Compound & Space group & System & Method & Interatomic distance for the most elongated Zr–Zr neighbor pair under 5.3% tensile strain [angstrom] & Interatomic distance for the most elongated Zr–Zr neighbor pair under 6.2% tensile strain [angstrom] & Interatomic distance for the most elongated Zr–Zr neighbor pair under 7.5% tensile strain [angstrom] \\
\hline
Zr & P6$_{3}$/mmc & [2-1-10] tensile deformation with full transverse and shear relaxation & r²SCAN & 3.419 & 3.449 & 3.490 \\